DFT results

AlPb2TaO6 (space group Fm-3m, #225)
functional: PBEsol
direction-averaged hole mass mh (harmonic mean): 0.429 mₑ
shear modulus (VRH average): 97.32 GPa
isotropic Young's modulus in the Voigt–Reuss–Hill (VRH) scheme: 248.9 GPa
ν_VRH: 0.279
vL (polycrystal): 5.648 km s⁻¹

Fe2Pt2Ni3 (space group Cmmm), -0.5% uniaxial strain along [100]
functional: PBEsol
net magnetization: 1.15 Bohr magnetons per atom

Hf2Cr2AlC3 (space group P63/mmc, #194)
functional: MACE-MPA-0 (machine-learned potential)
lowest zone-centre optic mode frequency (negative when imaginary): 45.48 1/cm

Hf2VAl (space group P4/mmm), on the lattice of Hf2VIn
functional: TASK
net magnetization: 0.47 Bohr magnetons per atom